{"formula": "Fe2Al", "sg": "P-3m1", "xc": "RPA@PBEsol", "remark": "doubtful: it includes the strain energy of another functional's geometry", "formation energy [eV/atom]": -0.22}
{"formula": "HgGaBr4", "sg": "P-1", "xc": "rev-vdW-DF2", "formation energy [eV/atom]": -0.90}
{"formula": "Hf2AuAl", "sg": "I4/mmm", "xc": "GGA-PBEsol", "formation energy [eV/atom]": -0.45}
{"formula": "GeSe2", "sg": "P63/mmc", "xc": "HSEsol", "calculated band gap [eV]": 0.00, "observed": "GeSe2 (amorphous): optical gap = 2.25 eV"}